Calculated properties

ZnS$_2$ in Pa$\bar{3}$ by OFR2 -> length of lattice vector a 5.911 Å; vs expt.: a = 5.954 Å (pyrite, synthesized under high pressure)
Mg$_2$GeSe$_4$ in Pnma by DFT (LDA) -> length of lattice vector a 13.257 Å, unit cell dimension b 7.729 Å, length of lattice vector c 6.247 Å